Simulation summary

Calculations on TiAuAl2 (space group P4/mmm) with HISS yield a bulk modulus of 142 GPa. With rigid-ion Morse (force field), we obtain for ZrO2 (zirconium dioxide) (space group Pbcn) a bulk modulus of 247 GPa. Measurements on ZrO2 (phase not stated) find a bulk modulus of 212 GPa. With r²SCAN, we obtain for the (11-20) surface of OsTlO3 (space group R-3) (10.7 Å film) a surface energy of 0.53 J/m2. Calculations on Ag2TeS (space group Cmc21) with PET-MAD-S 1.6 (machine-learned potential) yield a shear modulus (Hill average) of 10.60 GPa, a Young's modulus (Hill average) of 29.28 GPa, a Poisson's ratio (Hill average) of 0.382, a longitudinal speed of sound in a polycrystal of 2.977 km/s, a transverse speed of sound in a polycrystal of 1.302 km/s and an elastic Debye temperature of 149.8 K.